Calculated properties

Task: estimate the SevenNet-0+D3(BJ) (machine-learned potential) result for In2Ga2SSe3 (space group P3m1, #156).
Answer: C44 7.30 GPa and ν_H 0.311

Q: What does MACE-MPA-0 (machine-learned potential) give for BaCoSi (space group P4/nmm)?
A: The C44 is 9.68 GPa and the ν_H is 0.254.

Task: estimate the PET-MAD-S 1.6 (machine-learned potential) result for Hf4TiN4 (space group I4/m, #87).
Answer: C44 120.4 GPa, ν_H 0.230, polycrystalline P-wave velocity 5.722 km s⁻¹, S-wave velocity of the polycrystalline material 3.388 km s⁻¹ and θ_D from elastic constants 482.3 K

Task: estimate the MACE-MPA-0 (machine-learned potential) result for BaRhPd2Ga4 (space group R-3m, #166).
Answer: C44 33.09 GPa, ν_H 0.309, polycrystalline P-wave velocity 3.657 km s⁻¹, S-wave velocity of the polycrystalline material 1.924 km s⁻¹ and θ_D from elastic constants 236.4 K

Q: What does PET-OMat-S (machine-learned potential) give for Ni4Co8PdPt3 (space group P3m1, #156)?
A: The C44 is 70.32 GPa, the maximum phonon frequency at Γ (simulation cell) is 288.2 cm^-1, the NiCo2Pd–NiCo2Pt mixing energy (P3m1 endmembers as reference) is -1.155 meV per atom, the ν_H is 0.305, the polycrystalline P-wave velocity is 5.212 km s⁻¹ and the S-wave velocity of the polycrystalline material is 2.761 km s⁻¹.

Task: estimate the PET-MAD-S 1.6 (machine-learned potential) result for AgIn8 (space group I4/mmm).
Answer: C44 1.97 GPa, ν_H 0.475, polycrystalline P-wave velocity 2.504 km s⁻¹, S-wave velocity of the polycrystalline material 0.549 km s⁻¹ and θ_D from elastic constants 64.13 K

Task: estimate the PBEsol result for BaMgSe2O8 (space group R-3, #148).
Answer: C44 34.39 GPa, maximum phonon frequency at Γ (simulation cell) 866.3 cm^-1, ν_H 0.250, polycrystalline P-wave velocity 4.456 km s⁻¹, S-wave velocity of the polycrystalline material 2.573 km s⁻¹ and θ_D from elastic constants 355.9 K

Task: estimate the PET-OMAD-S (machine-learned potential) result for Cd4ZnTe5 (space group I-4, #82).
Answer: C44 21.73 GPa, ν_H 0.332, polycrystalline P-wave velocity 3.274 km s⁻¹, S-wave velocity of the polycrystalline material 1.642 km s⁻¹ and θ_D from elastic constants 171.2 K

Q: What does SevenNet-l3i5 (machine-learned potential) give for V4Fe4Ir5 (space group I4/m, #87)?
A: The C44 is 140.3 GPa, the ν_H is 0.368, the polycrystalline P-wave velocity is 4.931 km s⁻¹, the S-wave velocity of the polycrystalline material is 2.254 km s⁻¹ and the θ_D from elastic constants is 321.6 K.

Q: What does PET-OMat-S (machine-learned potential) give for Ta3Ti2C5 (space group R-3m, #166)?
A: The C44 is 202.2 GPa and the ν_H is 0.238.

Q: What does PET-OMat-S (machine-learned potential) give for CaYS2 (space group P4/mmm, #123)?
A: The C44 is 35.57 GPa, the ν_H is 0.238, the polycrystalline P-wave velocity is 6.147 km s⁻¹, the S-wave velocity of the polycrystalline material is 3.605 km s⁻¹ and the θ_D from elastic constants is 425.3 K.

Task: estimate the PET-OMat-S (machine-learned potential) result for CdIn2SnP4 (space group I-42m, #121).
Answer: C44 42.22 GPa, maximum phonon frequency at Γ (simulation cell) 326.6 cm^-1, ν_H 0.269, polycrystalline P-wave velocity 4.631 km s⁻¹, S-wave velocity of the polycrystalline material 2.602 km s⁻¹ and θ_D from elastic constants 289.7 K